DFT results

amorphous InGaZnO_x (In/Ga/Zn molar ratio 2/1/3), O atom (bonded to 2 Ga and 1 Zn; 2.73 Å from the defect) at interstitial H (charge -1; as a hydroxyl; nearest metals Zn at 2.5 Å, Zn at 2.5 Å, In at 2.7 Å, Ga at 2.7 Å and Zn at 3.2 Å)
functional: r²SCAN
remark: such values missed their lab check; a learned potential made the glass; it may ionize in a larger cell; metals trap two of the electrons, and in HSE06 such forms are almost never as stable as charge +1
electric quadrupole coupling constant C_Q of the O-17 nucleus: 5.59 MHz
asymmetry parameter η of the electric field gradient tensor: 0.22

amorphous InGaZnO_x (In/Ga/Zn molar ratio 1/3/2), Ga atom (bonded to 4 O at 1.82 to 1.90 Å), no defects, quench #6
functional: r²SCAN
remark: such values missed their lab check; a learned potential made the glass
C_Q(⁷¹Ga): 15.4 MHz
asymmetry parameter η of the electric field gradient tensor: 0.67

cubic C (space group Fd-3m), interstitial boron, net charge +1 e
functional: HSE06 (partly with r2SCAN force constants) + T-matrix
remark: not checked against measurements; from a small supercell, whose images affect the defect strongly
lowest resonance frequency in phonon scattering from the phase shifts, including broad resonances: 7.9 THz

sulfur at the (20-21)[1-210] symmetric tilt grain boundary in hcp ruthenium, Γ = 1/0.72 atoms/nm²
functional: PBEsol
remark: only its sign in r2SCAN was checked against measurements
ΔW<sub>sep</sub> per solute atom (Rice-Wang), solute at the most stable site of either fracture surface, negative for embrittlement: -3.38 eV

reaction Hf(N(CH3)2)3Cp(NH)* → Hf(N(CH3)2)3(Cp)* + NH* on Hf/N-terminated HfN(100)
functional: rev-vdW-DF2
remark: a much lower path may exist
Hf-N separation at the saddle point for the dissociating bond: 3.20 Å
TS imaginary mode frequency with a frozen slab (absolute value): 81 cm^-1
net adsorbate charge at the transition state from Bader analysis: -1.43 e
zero-point vibrational energy correction to the forward reaction barrier: -0.03 eV

second intermediate in the aqueous cleavage of the Si-O bond of Si(OSiH3)(OH)F-OSiH3 (a cluster model of SiO2) by F⁻ with NH4⁺, 3 further explicit waters, etchant at 1 mol/L, its parts already together, associative path; at this point: adduct
functional: B3LYP-D4/C-PCM
Si–O(leaving group) distance: 1.940 Å

amorphous InGaZnO_x (In/Ga/Zn molar ratio 4/1/1), 10 non-hydroxyl O atoms (those within 4 Å of the defect) at interstitial H (charge -1; as a hydroxyl; nearest metals In at 2.6 Å, In at 2.6 Å, In at 2.7 Å, Ga at 3.1 Å and In at 3.1 Å)
functional: r²SCAN
remark: not checked against measurements; a learned potential made the glass; metals trap two of the electrons, and in HSE06 such forms are almost never as stable as charge +1; includes a lasting rearrangement of the glass; without the cell's charged background, about 0.2 eV higher per unit of positive charge
site-averaged initial-state O 1s CLBE shift relative to the same sites without the defect: -0.04 eV

cubic GaSb, platinum incorporated on the gallium sublattice
functional: HSE06
shortest Pt–Sb bond length, q = 0: 2.56 Å
Pt displacement from the ideal lattice site, charge state 0: 0.12 Å
shortest Pt–Sb bond length, q = -1: 2.55 Å
Pt displacement from the ideal lattice site, charge state -1: 0.06 Å

reaction AlH(CH<sub>3</sub>)<sub>2</sub>* → AlH(CH<sub>3</sub>)* + CH<sub>3</sub>* on the Al/Ni termination of NiAl(110) precovered by iPr-amd at 1.2 per nm², 1.64 nm² cell, iPr-amd: N,N'-diisopropylacetamidinate
functional: r2SCAN+rVV10//rev-vdW-DF2
remark: this method puts whole depositions too far uphill
reaction energy with each species adsorbed separately: 0.08 eV

cubic InP (space group F-43m), Li in an interstitial site at the P core of the perfect 60° dislocation, Burgers vector 1/2⟨110⟩, line along ⟨110⟩, glide plane (111), core structure: glide set, with a 5/7 ring and a single period, one defect per 16.7 Å of line
functional: r²SCAN
remark: this method missed its lab check in Si; includes the potential of a charged line, which depends on the cell
binding energy to the dislocation in charge state +1 (positive = attractive): 0.53 eV

one Se atom on free-standing monolayer h-BN with a four-atom hole (one N and its three neighbours) whose 6 rim atoms each carry one H
functional: transition-state theory on rev-vdW-DF2 on r2SCAN+rVV10 geometries
remark: not checked against measurements; the atom probably desorbs more easily than it passes; rough, by a factor of ten or more; no tunnelling
log_10[k(25 °C)/s⁻¹] for crossing the sheet-penetration barrier from the site where it lands: -13.3
log_10[k(400 °C)/s⁻¹] for crossing the sheet-penetration barrier from the site where it lands: 0.8

amorphous InGaZnO_x (In/Ga/Zn molar ratio 1/4/1), O atom (bonded to 1 In and 2 Ga; 2.80 Å from the defect) at interstitial H (charge -1; as H on metal; nearest metals In at 1.8 Å, In at 3.0 Å, Ga at 3.1 Å, Ga at 3.2 Å and Ga at 3.2 Å)
functional: LAK on r2SCAN geometries
remark: such values missed their lab check; a learned potential made the glass; usually not the lowest form at this charge; includes a lasting rearrangement of the glass
electric quadrupole coupling constant C_Q of the O-17 nucleus: 5.41 MHz